crystal  system  theory  result
reactant complex (RC) for the ligand-exchange reaction ScBr3 + GeH4 → ScHBr2 + GeH3Br in the gas phase  singlet  ωB97X-D3(BJ)  molar entropy at 298 K and 1 bar referenced to the isolated reactants -113.8 J/(mol K); length of the extra scandium-germanium bond connecting the two reaction partners 3.14 Å; Sc-Ge Mayer bond order (extra bond between the reactants) 0.24; Σq_Hirshfeld (atoms of reactant 1) -0.22 e
reactant-complex minimum on the gas-phase potential energy surface for the silylation CuI + Si2Cl6 → Cu(SiCl3) + SiCl3I  singlet  ωB97X-D3(BJ)  molar entropy at 298 K and 1 bar referenced to the isolated reactants -134.6 J/(mol K); length of the extra copper-chlorine bond connecting the two reaction partners 2.26 Å; Cu-Cl Mayer bond order (extra bond between the reactants) 0.45; Σq_Hirshfeld (atoms of reactant 1) -0.23 e
product complex (PC) for the ligand exchange RhH2Cl(g) + BH3(g) → RhH3(g) + BH2Cl(g)  singlet  ωB97X-D3(BJ)  molar entropy at 298 K and 1 bar referenced to the isolated reactants -145.5 J/(mol K); length of the extra rhodium-boron bond connecting the two reaction partners 2.02 Å; Rh-B Mayer bond order (extra bond between the reactants) 0.73; length of the extra rhodium-hydrogen bond connecting the two reaction partners 1.93 Å; Rh-H Mayer bond order (extra bond between the reactants) 0.22; Σq_Hirshfeld (atoms of reactant 1) 0.07 e
product adduct of the vapor-phase abstraction step WOF4 + GeH3 → WOF3 + GeH3F  doublet  ωB97X-D3(BJ)  molar entropy at 298 K and 1 bar referenced to the isolated reactants -125.3 J/(mol K); Σq_Hirshfeld (atoms of reactant 1) -0.39 e; net spin population (α − β) on the first reactant moiety 0.99
entrance-channel complex for gas-phase formation of CH3SiH(CH3)SiHClCH3 from SiH(CH3)3 and SiHCl by insertion  singlet  ωB97X-D3(BJ)  molar entropy at 298 K and 1 bar referenced to the isolated reactants -145.0 J/(mol K); length of the extra hydrogen-silicon bond connecting the two reaction partners 1.73 Å; H-Si Mayer bond order (extra bond between the reactants) 0.36; Σq_Hirshfeld (atoms of reactant 1) 0.19 e
intermediate of the gas-phase silylation Ta(N(CH3)2)5 + SiH2Cl2 → Ta(N(CH3)2)4(SiHCl2) + HN(CH3)2  singlet, whose only reacting bonds are the old Ta-N and the new H-N  ωB97X-D3(BJ)  molar entropy at 298 K and 1 bar referenced to the isolated reactants -193.0 J/(mol K); length of the extra tantalum-chlorine bond connecting the two reaction partners 2.69 Å; Ta-Cl Mayer bond order (extra bond between the reactants) 0.56; Σq_Hirshfeld (atoms of reactant 1) 0.32 e
product complex of the gas-phase ligand exchange MgCp2 + AlCl3 → MgCpCl + AlCpCl2  singlet  ωB97X-D3(BJ)  molar entropy at 298 K and 1 bar referenced to the isolated reactants -156.8 J/(mol K); length of the extra magnesium-chlorine bond connecting the two reaction partners 2.48 Å; Σq_Hirshfeld (atoms of reactant 1) 0.16 e
the reactant complex of the gas-phase silylation GaF3 + SiHCl3 → Ga(SiCl3)F2 + HF  singlet  ωB97X-D3(BJ)  molar entropy at 298 K and 1 bar referenced to the isolated reactants -141.4 J/(mol K); length of the extra gallium-chlorine bond connecting the two reaction partners 2.47 Å; Ga-Cl Mayer bond order (extra bond between the reactants) 0.35; Σq_Hirshfeld (atoms of reactant 1) -0.26 e
pre-reaction complex of the gas-phase reaction MoO2Br2 + Si(NH2)4 → MoO2(NH2)Br + SiBr(NH2)3  singlet; second reactant: a molecular model of an amino group; surface modeled: silicon nitride  ωB97X-D3(BJ)  molar entropy at 298 K and 1 bar referenced to the isolated reactants -186.5 J/(mol K); length of the extra molybdenum-nitrogen bond connecting the two reaction partners 2.39 Å; Mo-N Mayer bond order (extra bond between the reactants) 0.34; Σq_Hirshfeld (atoms of reactant 1) -0.29 e